Simulation summary

hexagonal NbNi7 [P-6m2], Au_Ni defect (site 3 of 3), 1 of 21 replaced / PBEsol / substitutional energy 0.5 eV
triclinic Ba2Se3 [P-1], (0 0 1) face, film 19.5 angstroms in thickness / LDA / E_vac − E_CBM 2.9 eV
tetragonal titanium trialuminide (TiAl3) [I4/mmm], Cd_Ti defect (site 2 of 2), dopant: Cd, 12.5% / r2SCAN+D3(BJ) / DOS within ~0.4 eV of EF 0.328 states/eV per atom
trigonal Cd5ZnS3Se3 [P3m1], S_Se⁰ defect (site 3 of 3), supercell of 36 atoms / PBE0 (remark: doubtful) / calculated widest band gap in the vicinity of the Fermi level 2.384 eV
monoclinic SrCuMnTe3 [P2_1/m] / LDA / net magnetic moment μ 0.7 μB/atom
Y3Ni2AuIn3 [P-62m] / PET-OMat-S (machine-learned potential) / elastic constant C44 52.16 GPa / Poisson's ratio from the Hill-averaged bulk and shear moduli 0.320 / polycrystalline longitudinal sound velocity 3.959 km s⁻¹ / polycrystalline transverse sound velocity 2.038 km s⁻¹ / ΘD (elastic) 244.6 K
tetragonal LaTi2Ga4 [I4/mmm] / PBEsol / formation energy per atom -0.5 eV atom⁻¹
monoclinic CoNi2Sn4 [C2/m], (1 1 0) face, film 7.6 angstroms in thickness / PBEsol+DMFT / largest persistent d-electron local moment in the paramagnet 0.283 Bohr magnetons / maximum instantaneous local moment of a d shell 1.398 Bohr magnetons / QP mass enhancement 1.331
hexagonal Mn4ZnN3 [P6_3/mmc] / SCAN+rVV10 / DOS within ~0.4 eV of EF 0.482 states/eV per atom / near-EF spin polarization 10.02 % / maximum atom-resolved spin moment 3.690 Bohr magnetons
monoclinic ordered Al1.5In0.5B2Sb3As [Cm] / r2SCAN+rVV10 / density ρ 5.139 g/cm3 / mean nearest-neighbor separation 2.326 angstrom / unit cell dimension a 27.73 angstrom / b-axis lattice constant 3.943 angstrom / c 6.826 angstrom / conventional unit cell angle β 104.2 deg
Rb2LiCoCl6 [P-3m1], (11-20) surface, 10.3 Å film / PBEsol / IP 5.7 eV
monoclinic IrPt2PdSi4 [Pm] / LDA (remark: doubtful: it includes the strain energy of another functional's geometry) / formation energy per atom -0.7 eV atom⁻¹
melilite-type strontium zinc silicate, B_Si defect, 1 of 8 replaced / r2SCAN / net spin magnetization integrated over the cell 1 Bohr magnetons / maximum atom-resolved spin moment 0.487 Bohr magnetons
monoclinic Ti3Rh2Pt2 [C2/m], (0 0 1) face, film 6.3 angstroms in thickness / HSE06 (remark: doubtful: it includes the strain energy of another functional's geometry) / γ_surf 2.1 J m-2
orthorhombic ordered Cd0.6Zn0.4Se0.4Te0.6 [Imm2], (1 0 0) face, film 8.7 angstroms in thickness / HSE06 / calculated electronic band gap 2.1 eV
tetragonal UIrSi3 [I4mm] / PBEsol+SOC (remark: doubtful) / DOS within ~0.4 eV of EF 1.225 states/eV per atom / maximum atom-resolved spin moment 1.422 Bohr magnetons / maximum absolute site-resolved orbital moment m_orb 1.854 Bohr magnetons